r²SCAN gives orthorhombic KLiZnO2 (space group Pnma) a net magnetic moment μ of 0.00 μB per atom.
r2SCAN+rVV10 predicts that Zr2CH2 (space group P-3m1) has a net magnetic moment μ of 0.00 μB per atom.
PBE0 gives orthorhombic Li5OBr3 (space group Immm) a net magnetic moment μ of 0.00 μB per atom.
r²SCAN gives orthorhombic Li2LaCu (space group Cmcm) a net magnetic moment μ of 0.05 μB per atom.
PBEsol predicts that Li3Pd4Pb (space group P4/mmm) has a net magnetic moment μ of 0.00 μB per atom.
r2SCAN+rVV10 gives orthorhombic PtI2 (space group Pnma) a net magnetic moment μ of 0.00 μB per atom.
rev-vdW-DF2 gives tetragonal ScAsSe (space group P4/nmm) a net magnetic moment μ of 0.00 μB per atom.
PBE gives triclinic Ca2ZnSi3N6 (space group P1) a net magnetic moment μ of 0.00 μB per atom.
r2SCAN+rVV10 predicts that YP3 (space group R-3m) has a net magnetic moment μ of 0.00 μB per atom.
r2SCAN+rVV10 predicts that monoclinic CsNaPdP2 (space group C2/m) has a net magnetic moment μ of 0.00 μB per atom.
r²SCAN gives rhombohedral LuMo6Se8 (space group R-3) a net magnetic moment μ of 0.00 μB per atom.
r2SCAN+rVV10 gives KLiBeF4 (space group I-4) a net magnetic moment μ of 0.00 μB per atom.
r²SCAN gives monoclinic Ca3Ga2N4 (space group C2/c) a net magnetic moment μ of 0.00 μB per atom.
HSE06+D3 predicts that YCuTe2 (space group P2/m) has a net magnetic moment μ of 0.00 μB per atom.
r²SCAN gives cubic Rb2LiPO4 (space group F-43m) a net magnetic moment μ of 0.00 μB per atom.
r²SCAN predicts that monoclinic RbCuTeS3 (space group P21/m) has a net magnetic moment μ of 0.00 μB per atom.
r2SCAN+rVV10 predicts that orthorhombic LuCo2SiC (space group Cmcm) has a net magnetic moment μ of 0.00 μB per atom.
r²SCAN gives cubic Li2YSn (space group F-43m) a net magnetic moment μ of 0.00 μB per atom.
r²SCAN gives rhombohedral CsYS2 (space group R-3m) a net magnetic moment μ of 0.00 μB per atom.
B3LYP predicts that hexagonal WRu2B5 (space group P-6m2) has a net magnetic moment μ of 0.00 μB per atom.
r²SCAN predicts that tetragonal Ti2TcRu (space group P4/mmm) has a net magnetic moment μ of 0.00 μB per atom.
r²SCAN predicts that Sc2(HPO3)3 (space group P63/m) has a net magnetic moment μ of 0.00 μB per atom.
r²SCAN predicts that natrotantite (Na2Ta4O11) has a net magnetic moment μ of 0.00 μB per atom.
r2SCAN+rVV10 predicts that BaBeSiO4 (space group P31c) has a net magnetic moment μ of 0.00 μB per atom.
r2SCAN+rVV10 gives orthorhombic LaCu6O (space group Cmcm) a net magnetic moment μ of 0.00 μB per atom.
r2SCAN+rVV10 predicts that Ge2Sb2Te5 (space group R-3m) has a net magnetic moment μ of 0.00 μB per atom.
r²SCAN predicts that rhombohedral NaSm(CO3)2 (space group R-3) (remark: 4f moments left out) has a net magnetic moment μ of 0.00 μB per atom.
PBEsol gives cubic Li3Sn (space group Fm-3m) a net magnetic moment μ of 0.00 μB per atom.
r²SCAN predicts that LiPtAg (space group F-43m) has a net magnetic moment μ of 0.00 μB per atom.
r²SCAN predicts that tetragonal La3Pt8 (space group P-4m2) has a net magnetic moment μ of 0.00 μB per atom.
r²SCAN gives AcTh2 (space group P-3m1) a net magnetic moment μ of 0.00 μB per atom.
PBEsol gives Li2MgGa2 (space group R-3m) a net magnetic moment μ of 0.00 μB per atom.